{"formula": "CsUAuS3", "sg": "Cmcm, no. 63", "xc": "TM", "magnetization M [μ_B/atom]": 0.33}
{"formula": "ordered AlTe0.5Se0.5", "sg": "P-3m1, no. 164", "xc": "r2SCAN", "remark": "doubtful: it includes the strain energy of another functional's geometry", "enthalpy of formation [eV atom⁻¹]": -0.62}
{"formula": "MnCo2Al", "sg": "Fm-3m", "case": "+0.75% biaxial strain in the (001) plane", "xc": "r2SCAN", "electronic density of states near the Fermi level (within about 0.2 eV) [states/eV per atom]": 0.708, "⟨v_F⟩ [10⁵ m/s]": 2.363, "DOS spin polarization near E_F [%]": -12.91, "maximum spin magnetic moment on a single atom [Bohr magnetons]": 3.129}
{"formula": "orthorhombic SrCuO2", "case": "uniaxially strained by -2.4% along [001]", "xc": "r2SCAN", "maximum distance from Cu to its first-shell neighbors [Å]": 1.922, "⟨ε_⊥⟩ [%]": 0.631}